How well do first-principles methods describe La3CuSiSe7 (P63)?

Density. In the lab it is 5.836 g/cm³ (hexagonal, calculated from X-ray cell). Calculations give 5.753 g/cm³ with hybrid DFT (HSE06), 5.975 g/cm³ with DFT-PBEsol, 5.72 g/cm³ with DFT (r2SCAN) and 5.81 g/cm³ with r2SCAN+rVV10.

Lattice constant a. Measurements give 10.712 Å (hexagonal) and 10.61 Å (hexagonal). Calculations give 10.62 Å with DFT-PBEsol, 10.77 Å with hybrid DFT (HSE06) and 10.77 Å with DFT (r2SCAN).

Lattice constant c. Measurements give 6.075 Å (hexagonal) and 6.08 Å (hexagonal). Calculations give 6.103 Å with hybrid DFT (HSE06), 6.13 Å with DFT (r2SCAN) and 6.035 Å with DFT-PBEsol.